First-principles data

Mn at the Σ5 symmetric tilt GB in bcc Mo with boundary plane (210) and tilt axis [001], on Mo sites, solute coverage 1.13 atoms/nm² | r²SCAN + Landauer transport (remark: this method missed its lab check on pure metals' clean boundaries; what a magnetic solute adds depends strongly on the functional; the functionals differ on the solute's moment; may not be converged) | increase in resistance-area product over the clean boundary -0.028 fΩ m² | specific resistance (resistance × area) 0.918 fΩ m² | mean reflection coefficient for electrons 52.7 % | areal Landauer conductance 0.5736 ×10¹⁵ S/m²
Co at the hcp Ru Σ7(0001) twist boundary, on Ru sites, solute coverage 0.75 atoms/nm² | PBEsol + Landauer transport (remark: the same calculation in r2SCAN missed its lab check on pure metals' clean boundaries; what a magnetic solute adds depends strongly on the functional; may not be converged) | increase in resistance-area product over the clean boundary -0.006 fΩ m² | specific resistance (resistance × area) 0.619 fΩ m² | mean reflection coefficient for electrons 50.9 % | areal Landauer conductance 0.8227 ×10¹⁵ S/m²
high-Σ asymmetric grain boundary in fcc Cu (Σ75, 52.2°, planes (3 -4 0)/(2 -11 10)) with interstitial C, MLFF-screened site, rank 1 out of 70 counting from the most stable, areal solute concentration 1.04 atoms/nm² | PBEsol + Landauer transport (remark: the same calculation in r2SCAN missed its lab check on pure metals' clean boundaries) | increase in resistance-area product over the clean boundary 0.060 fΩ m² | specific resistance (resistance × area) 0.255 fΩ m² | mean reflection coefficient for electrons 23.0 % | areal Landauer conductance 0.9003 ×10¹⁵ S/m²